Task: estimate the rev-vdW-DF2 result for Hg4Se3S (P-43m).
Answer: volume 29.7 Å³ per atom